Calculated properties

## Ca3Y (P4/mmm, No. 123)
TPSS results
remark: doubtful: it includes the strain energy of another functional's geometry
relative total energy (P4/nmm phase taken as zero): 61.26 meV atom⁻¹

## OPb (P63mc, No. 186)
SevenNet-0 (machine-learned potential) results
remark: doubtful: it includes the strain energy of another functional's geometry
relative total energy (P4/nmm phase taken as zero): 174.6 meV atom⁻¹

## Cu2NiTi (F-43m, No. 216)
RPA@r²SCAN results
relative total energy (P4/nmm phase taken as zero): 25.30 meV atom⁻¹

## CoCuNi (P3m1, No. 156)
vdW-DF-cx results
remark: doubtful: it includes the strain energy of another functional's geometry
relative total energy (P4/nmm phase taken as zero): 48.41 meV atom⁻¹

## CoNi (R-3m, No. 166)
LDA results
remark: doubtful: it includes the strain energy of another functional's geometry
relative total energy (P4/nmm phase taken as zero): 8.95 meV atom⁻¹

## CuPt-ordered In2AsSb (R3m)
RPA@r²SCAN results
relative total energy (P4/nmm phase taken as zero): -199.6 meV atom⁻¹